At the r2SCAN ΔSCF level, an In atom (neighbours O at 2.12, 2.13, 2.20, 2.22, 2.25 and 2.42 Å; nearest metal In at 3.25 Å) in amorphous ternary oxide containing indium and zinc in a mole ratio of 2 to 1 (defect-free, melt-quenched sample 8) (remark: not checked against measurements; a learned potential made the glass) shows an In 3d chemical shift in binding energy, referenced to the average of all In sites in the defect-free film of 0.08 eV.

At the HSE06 ΔSCF on r2SCAN geometries level, an In atom (neighbours O at 2.03, 2.10, 2.10, 2.20 and 2.34 Å; nearest metal Ga at 3.19 Å; 2.36 Å from the defect) at an O vacancy (charge +2; the missing O was bonded to 2 In and 2 Ga; nearest metals Ga at 2.2 Å, Ga at 2.3 Å, In at 2.3 Å, In at 2.4 Å and Ga at 3.6 Å) in amorphous ternary oxide containing indium and gallium in a mole ratio of 3 to 1 (remark: not checked against measurements; a learned potential made the glass; without the cell's charged background, about 0.2 eV higher per unit of positive charge) shows an In 3d chemical shift in binding energy, referenced to the average of all In sites in the defect-free film of 0.49 eV.

According to r2SCAN ΔSCF, an In atom (with a share of the trapped electrons; neighbours O at 2.16, 2.17, 2.24, 2.26 and 2.57 Å; nearest metal In at 2.80 Å; 1.91 Å from the defect) at an O vacancy with one H 2.3 Å away (charge -1; as H on metal; the missing O was bonded to 3 In and 1 Ga; the metals nearest to the vacant site are In at 1.9 Å, In at 1.9 Å, Ga at 2.1 Å, In at 2.6 Å and Ga at 3.6 Å) in amorphous InGaZnO4 (remark: not checked against measurements; a learned potential made the glass; it may ionize in a larger cell; metals trap two of the electrons, and in HSE06 such forms are almost never as stable as charge +1; without the cell's charged background, about 0.2 eV higher per unit of positive charge) has an In 3d chemical shift in binding energy, referenced to the average of all In sites in the defect-free film of -0.54 eV.

At the r2SCAN ΔSCF level, an In atom (neighbours O at 2.00, 2.03, 2.04 and 2.16 Å; nearest metal Ga at 3.07 Å; 2.23 Å from the defect) at an O vacancy (charge +2; the missing O was bonded to 4 In; nearest metals In at 2.2 Å, In at 2.5 Å, In at 2.6 Å, In at 2.7 Å and In at 3.1 Å) in amorphous multicomponent oxide with In, Ga and Zn cations in a mole ratio of 3:1:1 (remark: not checked against measurements; a learned potential made the glass; without the cell's charged background, about 0.2 eV higher per unit of positive charge) shows an In 3d chemical shift in binding energy, referenced to the average of all In sites in the defect-free film of 0.65 eV.

At the HSE06 ΔSCF on r2SCAN geometries level, an In atom (with a share of the trapped electrons; neighbours O at 2.12, 2.14, 2.17 and 2.19 Å; nearest metal In at 3.05 Å; 2.12 Å from the defect) at an O vacancy (charge 0; the missing O was bonded to 2 In and 1 Zn; nearest metals In at 1.2 Å, In at 2.1 Å, Zn at 2.2 Å, Zn at 3.1 Å and In at 3.4 Å) in amorphous ternary oxide containing indium and zinc in a mole ratio of 5 to 1 (remark: not checked against measurements; a learned potential made the glass) shows an In 3d chemical shift in binding energy, referenced to the average of all In sites in the defect-free film of -0.18 eV.